Calculated properties

| Formula | System | Method | Remark | ¹⁷O quadrupolar coupling constant C_Q [MHz] |
|---|---|---|---|---|
| InGaZnO4 (amorphous, low density, 5.53 g/cm³) | O atom (bonded to 2 Ga and 1 Zn; 2.95 Å from the defect) at interstitial H (charge -1; as H on metal; nearest metals Ga at 1.6 Å, Zn at 2.0 Å, Ga at 2.6 Å, Zn at 3.1 Å and In at 3.2 Å) | HSE06 on r²SCAN geometries | such values missed their lab check; a learned potential made the glass; usually not the lowest form at this charge; the sign means little, as η is near 1 | 4.49 |